Simulation summary

When the reaction O-H* + SiMe3(OEt) → O-SiMe2(OEt)* + CH4 (first ligand exchange) on a-SiO2 with 4.1 OH/nm² (1.45 nm² simulation cell) is calculated with RPBE//r2SCAN+rVV10 (remark: not checked against measurements; one patch of a glass that a learned potential made), the adsorption energy before reaction (negative if bound) is 0.10 eV, the reaction energy (from the separated reactants to the separated products) is -1.07 eV, the reaction energy (from the separated reactants to the separated products, at the best site found) is -1.33 eV, the reaction energy (from the separated reactants to the adsorbed products, before desorption) is -0.99 eV and the desorption energy of the gaseous product is -0.07 eV.

When the etch step (*Ge)3GeF + HCl(g) → (*Ge)2GeClF + *GeH (HCl breaking the Ge-Ge back bond) on Ge(111), with one H on each top Ge atom (1.25 nm² cell) is calculated with HSE06-D3(BJ)//r2SCAN+rVV10 with a ωB97M-V cluster correction (remark: r2SCAN+rVV10 missed its lab check on barriers), the activation barrier (from the adsorbed state) is 2.20 eV, the transition-state energy (relative to the separated reactants) is 1.89 eV and the reverse barrier is 1.72 eV.

We ran HSE06 on r2SCAN geometries on an O atom (bonded to 2 In and 2 Zn; 2.72 Å from the defect) at an O vacancy holding one H (charge +1; as H on metal; the missing O was bonded to 2 In and 2 Zn; nearest metals Zn at 1.9 Å, In at 2.1 Å, In at 2.3 Å, Zn at 2.9 Å and Zn at 3.5 Å) in a-InZnO (In:Zn = 1:2) (remark: such values missed their lab check; a learned potential made the glass) and found that its quadrupole coupling C_Q of ¹⁷O is -2.05 MHz.

When the aqueous-phase attack of the OH⁻ ion that cleaves the Si–N bond of Si(NH2)2(OH)-NHSiH3 (a cluster representing silicon nitride) (no further explicit waters, etchant at 1 mol/L, associative path) is calculated with LC-ωPBE-D3(BJ)/SMD//B3LYP-D4 (remark: this method missed its lab check; the change with temperature is unreliable; with so few waters the separated reactants lie too high, so the etchant seems too reactive; ωB97M-V's Si-N barriers are far below those from measured etch rates), the log10 of the Eyring rate per bond in s⁻¹ (80 °C, 1 mol/L of etchant) is 1.2.

When subsurface interstitial C under the Si-terminated C54-TiSi2(111) surface (axes a < b < c, 1.5 C atoms/nm², most stable site up to 2.15 Å deep) is calculated with r2SCAN+rVV10 on rescaled rev-vdW-DF2 geometries (remark: the same calculation in rev-vdW-DF2 missed its lab check on pure metals; the clean surface is partly reconstructed; a host atom moved far off its site), the absorption energy (C taken from gaseous CH4 minus 2 H2, negative if exothermic) is 2.67 eV.

We ran DFT-PBEsol on gadolinium-doped tetragonal Hf0.5Zr0.5O2 (space group P42/nmc) with Gd on 6.25% of its cation sites and compensating vacancies on 1.56% of its O sites (epitaxial constraint: polar phase (001), biaxial strain -1%, orientation of lowest energy for this phase, 1 SQS, Hf15Zr15Gd2O63) (remark: not checked against measurements; the tetragonal cell is distorted, and is tetragonal only on average) and found that its mean optical permittivity is 5.26.

We ran hybrid DFT (HSE06) on interstitial O in amorphous Ga-Zn oxide (Ga:Zn = 1:5) (at a site where it rests at charge 0 as a peroxide ion, with O bonded to Zn at 2.03 Å, Zn at 2.04 Å, Zn at 2.06 Å, and O bonded to Zn at 1.93 Å, Zn at 2.10 Å) (remark: a learned potential made the glass; not checked against measurements, and a related check on crystals missed; a single hole may be bound too weakly; one site in one model) and found that its transition level below conduction band (0/-1) is 0.70 eV, its transition level below conduction band (-1/-2) is 1.16 eV, its transition level above valence band (0/-1) is 1.88 eV and its transition level above valence band (-1/-2) is 1.41 eV.

We ran r2SCAN ΔSCF on r2SCAN+rVV10 geometries on a C atom (bonded to 2 O and C) of intact adsorbed tBuCOOH on uncovered (0001) face of ruthenium (adsorbate coverage of 0.99 per nm²) (remark: its lab check passed, but had no case like this) and found that its core-level C 1s binding energy (from the Fermi level, calibrated to one measured line) is 287.39 eV.

When the reaction [C4H10O3Si]H* + Ru(EtCp)2 → [C4H10O3Si]Ru(EtCp)* + EtCpH (Ru(EtCp)2 = bis(ethylcyclopentadienyl)ruthenium) at a full inhibitor layer of butyltrihydroxysilane (bound by Si(nBu)(OH)3 + NH2* → SiC4H11O3* + NH3; 3.4 per nm²) on amorphous Si3N4 film surface with NH2 and NH site densities of 4.3 and 4.3 nm⁻², respectively (1.16 nm² periodic slab model) is calculated with r2SCAN+rVV10 (remark: one patch of a glass that a learned potential made; the slab has a lower form), the reacting H-C distance at the transition state is 1.34 Å, the reacting Ru-O distance at the transition state is 2.37 Å, the reacting O-H distance at the transition state is 1.30 Å, the reacting Ru-C distance at the transition state (shortest of 5) is 2.16 Å and the reacting Ru-C distance at the transition state (longest of 5) is 2.94 Å.

When Au on Ga's site in zinc-blende GaP (space group F-43m) (net spin 1 μB at charge -1 and 0 μB at charge -2) is calculated with DD-r2SCAN (remark: such values missed their lab check), the vertical emission energy if radiative (electron capture at charge -1) is 1.14 eV, the vertical photoionization energy (electron release from charge -2) is 1.43 eV, the vertical emission energy if radiative (hole capture at charge -2) is 0.93 eV and the vertical photoionization energy (hole release from charge -1) is 1.22 eV.

When the reaction GeH4(g) → GeH3* + H* (dissociative adsorption) at two neighbouring atoms of a step's edge (bare Si and bare Si) on otherwise H-covered 4H-SiC(000-1) with bilayer steps (2.62 nm² cell) is calculated with HSE06-D3(BJ)//r2SCAN+rVV10 (remark: not checked against measurements; a structure isn't fully relaxed; its electronic state is in doubt), the adsorption energy before reaction (negative if bound) is -0.36 eV and the reaction energy (from the separated reactants to the product) is -3.45 eV.

When gaseous MoOCl(NEt2) (name: chloro(diethylamido)oxomolybdenum) is calculated with ωB97X-D3(BJ) (remark: a ground state's spin is unsure), the Mo-O distance is 1.661 Å, the Mo-Cl distance is 2.305 Å, the Mo-N distance is 1.939 Å, the Cl-Mo-N angle is 116 degrees, the Cl-Mo-O angle is 118 degrees and the N-Mo-O angle is 120 degrees.

We ran PBEsol on HSE06 geometries on a Zn–Zn defect pair (Zn_Si–Zn_Si) in Si-I (charge +1, spin 1/2, about C2h symmetry, nucleus: Si with 4 Si at 2.35 to 2.36 Å, 5.9 Å from the atom with the most spin, mean of 4 alike) (remark: probably depends on the cell's size; sensitive to the k-mesh) and found that its net spin on the atom (in its Voronoi cell) is 0.007 electrons.

When wurtzite AlN co-doped with Zn (8.33% of cation sites) and Ta (4.17% of cation sites) (fully relaxed, one Al42Zn4Ta2N48 SQS, uniform switching through the layered hexagonal (P6_3/mmc) structure) is calculated with r2SCAN+rVV10 (remark: this method missed its lab check; real films switch at far lower fields), the intrinsic coercive field from the path's steepest slope (forward) is 27.3 MV/cm and the intrinsic coercive field from the path's steepest slope (backward) is 27.5 MV/cm.

We ran rev-vdW-DF2 on r2SCAN+rVV10 geometries on single Zr atom on freestanding 1T-PtSe2 monolayer with one Se vacancy in the top Se layer (remark: the same calculation in r2SCAN+rVV10 missed its lab check; may not be converged) and found that its energy relative to the free atom (at the transition state for passing through) is -4.37 eV and its energy relative to an adatom on the pristine sheet (at the transition state for passing through) is -0.31 eV.

When a Si dangling bond (backed by two Si and one O) with added OH near the interface of HfO2/SiO2 on Si(001) (0.6 Å into the Si from interface 1, the upper (001) face of Si against SiO2) is calculated with hybrid DFT (HSE06) (remark: one site in one model; shallow levels aren't counted; a lower structure may be missing), the stable charge across the gap of Si is 0.00 e.

We ran r2SCAN+rVV10 on the reaction HCl(g) → HCl(surface, split or whole) on rearranged, initially bare monoclinic HfO2(001) surface at an adsorbed HCl coverage of 11.4 nm⁻² (in-plane supercell area: 1.05 nm2) (remark: not checked against measurements; a rebuilt layer, which a real surface needn't reach) and found that its mean reaction energy (from zero up to this coverage) is -1.32 eV and its mean reaction energy (from 8.5 per nm² up to this coverage) is -0.77 eV.

When a free-standing 0.57 nm diameter [111] nanowire of RhAl (space group Pm-3m) (10-atom Al5Rh5 repeat unit, axial transport at 300 K) is calculated with PBEsol on rescaled r2SCAN geometries (remark: not checked against measurements; gapped, so only thermal carriers conduct and the value is very unsure), the ballistic conductance is 0.950 G₀, the ballistic conductance per cross-sectional area is 0.289 ×10¹⁵ S/m², the ratio to the bulk's ballistic conductance per area is 0.671 and the ratio to the bulk's conductivity (at the same constant relaxation time) is 0.217.

We ran LAK ΔSCF on r2SCAN geometries on the nearest metal to an H on metal at an O vacancy holding one H (charge -1; with two electrons trapped on metals) in low-density a-InGaZnO4 model with ρ = 5.53 g·cm⁻³ (remark: not checked against measurements; a learned potential made the glass; some sites may ionize in a larger cell; most sites include a lasting rearrangement of the glass; most sites are probably less stable than at charge +1) and found that its scatter (1σ) of the core-level Zn 2p binding-energy shift (over 5 sites where that is Zn) is 0.23 eV.

When Pd4 cluster on Co(0001) (most stable structure located, not reacted with the substrate) is calculated with r2SCAN+rVV10 (remark: this method missed its lab check), the binding energy per atom against isolated adatoms (positive if bound) is 0.28 eV, the energy to detach one atom as an isolated adatom is 0.32 eV, the binding energy per atom against free atoms (positive if bound) is 4.17 eV and the energy to split into adsorbed clusters of 2 and 2 atoms is 0.50 eV.

When an isolated pair of neutral Cr and Rh atoms (lowest electronic state found, the interaction energy over the bare nuclei's repulsion) is calculated with scalar-relativistic r2SCAN (remark: not checked against measurements), the screening function (0.25 Å apart) is 0.177, the screening function (0.3 Å apart) is 0.138, the screening function (0.35 Å apart) is 0.108, the screening function (0.4 Å apart) is 0.0859, the screening function (0.45 Å apart) is 0.0693 and the screening function (0.5 Å apart) is 0.0566.

When thermal atomic layer deposition of MoSi2 from MoOCl4 followed by SiH2I2 on the Si-terminated (112) surface of tetragonal MoSi2 (doses: 10 Pa for 2 s then 100 Pa for 10 s, with 5 s purges) is calculated with a mean-field microkinetic model on RPBE//rev-vdW-DF2 (worse than guessing on published processes) (remark: this model missed its lab check; some by-products' volatility is assumed; saturation is unsure, as dense layers rebuild the surface; etching, with solid SiO2 favoured; that may be false, as this functional puts deposition too far uphill; etching may be this functional's error), the net Mo growth per cycle (200 °C) is -0.60 atoms/nm² and the net Si growth per cycle (200 °C) is -1.2 atoms/nm².

We ran optB88-vdW//r2SCAN+rVV10 on the reaction SiH3(NiPr2) → SiH2(NiPr2)* + H* (SiH3(NiPr2) = (diisopropylamino)silane) at a full inhibitor layer of aniline (bound by aniline → C6H6N* + ½ H2; 2.6 per nm²) on clean (110) facet of Mo (1.54 nm² periodic slab model) (remark: not checked against measurements; a product has no bond to the surface, and might desorb; other bonds change too) and found that its reaction energy (from the separated reactants to the adsorbed products) is -1.21 eV.

We ran ωB97M-V//ωB97X-D3(BJ) on the gas-phase ion-pair formation e⁻ + NbCl4(NHMe) → NbCl4⁻ + NHMe⁺ (rearranged) + e⁻ (remark: not checked against measurements; far from the other functionals) and found that its thermochemical threshold energy at 0 K is 5.76 eV.